First-principles data

Within RPBE//rev-vdW-DF2, loss of one I atom from adsorbed SiF<sub>2</sub>I<sub>2</sub> to the surface, forming SiF<sub>2</sub>I* and I*, on Si-terminated WSi<sub>2</sub>(112) in the tetragonal phase (remark: the reactant is unbound in this method, so this means little) is found to have an activation barrier relative to the adsorbed reactant of 0.31 eV.

Within RPBE//rev-vdW-DF2, the reaction Ti(CH3CH(CH2)CH3)I3* → TiI3* + CH3CH(CH2)CH3* on Al-terminated Al3Ti(110) (remark: this method puts whole depositions too far uphill) is found to have a reaction energy with each species adsorbed separately of -0.39 eV.

The (F<sub>i</sub> + C<sub>i</sub>) complex in Si (charge 0, spin 1/2, about Cs symmetry, nucleus: F with 1 Si at 1.66 Å, part of the defect, 2.7 Å from the atom with the most spin) was studied in r2SCAN on HSE06 geometries (remark: sensitive to the k-mesh), where its net unpaired spin inside the atomic Voronoi polyhedron equals -0.001 electrons.

the gas-phase dissociative ionization e⁻ + MeNHNH2 → NHMe + NH2⁺ + 2 e⁻ (parent molecule: methylhydrazine) was studied in B2GP-PLYP-D3(BJ)//ωB97X-D3(BJ) (remark: this method's mean absolute error is over its lab check's limit), where its 0 K thermochemical threshold energy equals 13.67 eV.